According to r²SCAN+U, monoclinic Ca2NiFeO6 [No. 12] has a net magnetization of 0.40 μB/atom.

At the r²SCAN+U level, monoclinic Rb2NaMnO4 [No. 11] shows a net magnetization of 0.25 μB/atom.